Task: estimate the r2SCAN+rVV10+SOC result for the (10-10) surface of YPt2Sn [P63/mmc] (7.8 Å film).
Answer: average DOS within approximately ±0.2 eV of the Fermi level 0.628 states/eV per atom

Q: What does r2SCAN give for TiAg2F8 [P-3m1]?
A: The unit-cell edge length a is 6.534 Å, the c-axis lattice parameter is 4.144 Å, the calculated density is 4.505 g/cm^3, the average nearest-neighbor distance is 1.946 Å and the mean interatomic distance between silver and its 5 nearest neighbouring atoms is 2.150 Å.

Task: estimate the r2SCAN result for Ti₅Co₃Al₂ [P4/mmm, no. 123] (remark: doubtful: two programs disagree under PBEsol).
Answer: average DOS within approximately ±0.2 eV of the Fermi level 0.681 states/eV per atom

Q: What does r2SCAN+D3(BJ) give for the (100) surface of BaMg2O3 [Immm] (3.5 Å film) (remark: doubtful: it includes the strain energy of another functional's geometry)?
A: The specific surface energy is 1.4 J/m².

Q: What does PET-OMAD-S (machine-learned potential) give for the (001) surface of Tl2HgGeTe4 [I-42m] (10.5 Å film)?
A: The specific surface energy is 0.5 J/m².

Q: What does LDA give for ZrTiTa2N4 [Pmm2]?
A: The average DOS within approximately ±0.4 eV of the Fermi level is 0.373 states/eV per atom.

Q: What does r2SCAN give for Ni₆AuAg₃In₂ [P3m1, no. 156]?
A: The average DOS within approximately ±0.4 eV of the Fermi level is 0.989 states/eV per atom.

Q: What does HSE06 give for the (110) face of CaMgLa₂ [P4/mmm, no. 123] (11.3-Å-thick slab)?
A: The average DOS within approximately ±0.2 eV of the Fermi level is 0.844 states/eV per atom.

Task: estimate the PBEsol result for Fe₅CoNi₄ [P4/m, no. 83].
Answer: C13 172.8 GPa, C33 320.6 GPa, C44 142.9 GPa, largest atomic spin magnetic moment 2.554 μ_B, Poisson's ratio (Hill) 0.295 and v_L (polycrystal) 6.075 km s⁻¹

Q: What does LDA give for the (001) face of ScPdIn₂ [Cmcm, no. 63] (14.5-Å-thick slab) (remark: doubtful: it includes the strain energy of another functional's geometry)?
A: The specific surface energy is 1.6 J/m².

Task: estimate the PBEsol result for a neutral Ba interstitial in K2BaTa3O9 [P-3m1] (30-atom cell, from the pure elements).
Answer: defect formation energy 4.2 eV

Q: What does PBEsol give for a substitutional P impurity at the O site (3-fold site) in Ca₄Al₆O₁₃ [I4̄3m, no. 217] (1 out of 26)?
A: The total spin moment per cell is 1 μ_B and the largest atomic spin magnetic moment is 0.427 μ_B.

Q: What does HSE06 give for a substitutional Al impurity at the Sn site (site 2 of 3) in CaNb₆Sn₆ [P6/mmm, no. 191] (1 out of 18)?
A: The energy of substitution is 0.5 eV.

Q: What does WC give for WIr₃ [Pm3̄m, no. 221]?
A: The average DOS within approximately ±0.4 eV of the Fermi level is 0.761 states/eV per atom.

Q: What does HSE06 give for a substitutional Ag impurity at the Ga site in Cr₂GaC MAX phase [P6₃/mmc, no. 194] (1 out of 8)?
A: The average DOS within approximately ±0.4 eV of the Fermi level is 0.351 states/eV per atom.

Q: What does HSE06 give for KNa₂Au₃As₂ [R3̄m, no. 166]?
A: The formation energy is -0.5 eV atom⁻¹.

Q: What does LDA give for a thin film exposing the (101̄0) face of PbSnS₂ (parent-cubic {211} orientation, thickness of about 8 Å, with replacement of the outermost lead by mercury)?
A: The CBM depth below vacuum is 4.9 eV.

Task: estimate the HSEsol result for the (110) face of MnAuAg [I4mm, no. 107] (7.1-Å-thick slab) (remark: doubtful: it includes the strain energy of another functional's geometry).
Answer: specific surface energy 1.1 J/m²

Task: estimate the HSEsol result for a (110) film of MnNi2Al3 (about 8 Å thick, with Zn for the outermost Al).
Answer: theoretical bandgap energy 0.0 eV

Q: What does HSE06 give for a substitutional Cl impurity at the S site (site 1 of 3) in La₃CrAlS₇ [P6₃, no. 173] (1 out of 14)?
A: The theoretical width of the largest electronic gap close to E_F is 0.376 eV, the total spin moment per cell is 9 μ_B and the largest atomic spin magnetic moment is 3.924 μ_B.

Q: What does LDA give for a substitutional P impurity at the Te site (site 3 of 4) in Cd₆SSeTe₄ [P3m1, no. 156] (1 out of 12)?
A: The theoretical gap between the highest occupied and lowest unoccupied levels is 0.000 eV.

Task: estimate the r2SCAN result for a substitutional Ga impurity at the Si site (3-fold site) in ScRhNiSi₃ [C2/m, no. 12] (1 out of 24).
Answer: average DOS within approximately ±0.4 eV of the Fermi level 0.349 states/eV per atom

Q: What does r2SCAN give for a substitutional vanadium impurity at the Cr site in Cr₄AgZnS₈ [F4̄3m, no. 216] (x_V = 12.5%)?
A: The average DOS within approximately ±0.4 eV of the Fermi level is 0.270 states/eV per atom, the spin polarisation near the Fermi level is 76.32 %, the total spin moment per cell is 21.02 μ_B and the largest atomic spin magnetic moment is 2.795 μ_B.

Q: What does r2SCAN give for a neutral Al vacancy (next to 6 Al and 6 Ti) in Ti3Mo2Al2C3 [R3m] (40-atom cell)?
A: The average DOS within approximately ±0.4 eV of the Fermi level is 0.519 states/eV per atom.

Q: What does r2SCAN give for a (10-11) film of MgSnP (about 8 Å thick (on the ordered crystal's own axes), with Si for the outermost Sn)?
A: The work function is 4.8 eV.

Task: estimate the PET-OMat-S (machine-learned potential) result for neutral antisite Zn on the Pd sublattice in SrPdNiZn [R3m, no. 160] (32 atoms per supercell, pure elements as reference).
Answer: defect formation energy 0.4 eV

Q: What does r2SCAN give for P substituting for O in pyrite-type SnO2 [Pa-3] (1 in 16)?
A: The unit-cell edge length a is 5.240 Å, the mean dopant–neighbour distance over the 3 closest atoms is 2.169 Å and the change in average atomic volume is 8.228 %.

Q: What does OFR2 give for neutral antisite Si on the Hf sublattice in Hf₂Mo₃Si [P6₃/mmc, no. 194] (36 atoms per supercell, pure elements as reference) (remark: doubtful: it includes the strain energy of another functional's geometry)?
A: The defect formation energy is 1.7 eV.

Task: estimate the vdW-DF2 result for the (001) face of ZnO [Pbca, no. 61] (8.4-Å-thick slab).
Answer: CBM depth below vacuum 5.2 eV
As measured, ZnO (P63mc) has an electron affinity of 4.5 eV.

Task: estimate the PBEsol result for a neutral S vacancy (site 2 of 3) in a sheet of Sb2S3 (30-atom cell).
Answer: vertical height h between the lowest and highest atoms 3.025 Å, mean radial displacement of the defect's first coordination shell (positive outward) -0.139 Å and largest displacement magnitude among host-lattice atoms 0.560 Å

Q: What does HSE06 give for the (11-20) surface of CsLaTe2 [R-3m] (4.7 Å film)?
A: The theoretical bandgap energy is 3.1 eV.

Q: What does optB88-vdW give for SrRhGa [P4/nmm, no. 129] (remark: doubtful: it includes the strain energy of another functional's geometry)?
A: The formation energy is -0.7 eV atom⁻¹.